Within r2SCAN, HgSnF<sub>6</sub> [R-3, #148] is found to have an electrons per atom (filled shells, F 2p) of 5.6 and a band centre from the valence band top (filled shells, F 2p) of -2.04 eV.
Y<sub>2</sub>MnRu<sub>3</sub> [R-3m, #166] was studied in r2SCAN, where its reflectance (450 nm) equals 58 %, its reflectance (550 nm) equals 64 %, its reflectance (633 nm) equals 64 % and its reflectance (650 nm) equals 65 %.
Within r²SCAN+rVV10, Pb<sub>5</sub>SeS<sub>4</sub> [I4/mmm, #139] is found to have an energy of formation of -0.7 eV per atom.
Li4Tm3ScSe8 [R-3m] was studied in r2SCAN, where its distance to the next valence band equals 0.00 eV.
C<sub>16</sub>H<sub>15</sub>N<sub>3</sub>O<sub>2</sub>S [P-1, #2] was studied in r²SCAN with spin–orbit coupling, where its valence spin splitting equals 0.00 meV, its valence spin splitting coefficient α equals 0.00 eV Å, its conduction spin splitting equals 0.00 meV and its conduction spin splitting coefficient α equals 0.00 eV Å.
Zr<sub>2</sub>Pd<sub>9</sub>Zn [P4/mmm, #123] was studied in r2SCAN, where its states at the Fermi level per eV per atom of its element (Zr 4d) equals 0.37, its states at the Fermi level per eV per atom of its element (Pd 4d) equals 0.35 and its states at the Fermi level per eV per atom of its element (Zn 3d) equals 0.013.
Within r2SCAN, MgNbRhZn [F-43m] is found to have a plasma frequency of 0.94 eV, a rms Fermi velocity of 2.16 ×10⁵ m/s and a resistivity times mean free path of 147 ×10⁻¹⁶ Ω m².
Within r2SCAN, LaTaSi<sub>3</sub> [P6<sub>3</sub>/mmc, #194] is found to have a bulk modulus of 126 GPa.
Within r²SCAN+rVV10, C<sub>7</sub>H<sub>13</sub>Cl<sub>2</sub>N<sub>3</sub>O<sub>2</sub> [P2<sub>1</sub>, #4] is found to have a nearest neighbours (H–N) of 1.03 Å, a nearest neighbours (C–H) of 1.08 Å, a nearest neighbours (C–O) of 1.21 Å, a nearest neighbours (C–C) of 1.36 Å and a nearest neighbours (H–Cl) of 2.06 Å.
Within r2SCAN, Sc<sub>2</sub>TiIn<sub>3</sub> [Cmmm, #65] is found to have a mean Bader basin volume (Sc) of 13.6 Å³, a mean Bader basin volume (Ti) of 15.0 Å³ and a mean Bader basin volume (In) of 28.4 Å³.
Within r2SCAN, BaNi<sub>2</sub>Sb<sub>2</sub> [P2<sub>1</sub>/m, #11] is found to have a unscreened plasma energy of free electrons of 3.84 eV, a least unscreened plasma energy over polarisations of 1.96 eV, a lowest plasmon of 12.56 eV, a plasmonic quality −ε1/ε2 at 633 nm of 0.16, a sunlight absorbed by an opaque piece of 48 % and a daylight through a 10 nm film of 50 %.
S6Sr2Tl3U [C2/m] was studied in r²SCAN+rVV10, where its shear modulus equals 21.8 GPa, its Young's modulus equals 55.6 GPa, its Poisson ratio equals 0.28, its density equals 6.07 g/cm³, its hydrostatic bulk modulus equals 41.1 GPa and its universal anisotropy index equals 0.70.
LuPd2Si2 [I4/mmm] was studied in r2SCAN, where its reflectance (450 nm) equals 44 %, its reflectance (550 nm) equals 53 %, its reflectance (633 nm) equals 59 % and its reflectance (650 nm) equals 60 %.
CaMg<sub>2</sub>Pt<sub>2</sub> [I4/mmm, #139] was studied in r2SCAN, where its volume equals 20 Å³ per atom.
Within r2SCAN, Zr<sub>2</sub>FeZn<sub>3</sub> [R-3m, #166] is found to have a magnetisation of 0.065 T and a spin polarisation at Fermi level of -27 %.
TiV<sub>2</sub>C<sub>3</sub> [C2/m, #12] was studied in r2SCAN, where its states at the Fermi level equals 0.46 per eV per atom.